First-principles data

HISS run on V_N + 2F defect close to the interface of Si3N4 on the polar faces of Al0.25Ga0.75N, in Al0.25Ga0.75N, 1.4 Å from the metal-polar Al0.25Ga0.75N(0001)/Si3N4 interface (no. 1) (remark: one site in one model; a metastable level in HSE06; the same calculation in HSE06 missed its lab check) finished: transition level above valence band of Al0.25Ga0.75N (+1/0) = 4.07 eV, transition level above valence band of Al0.25Ga0.75N (0/-1) = 3.18 eV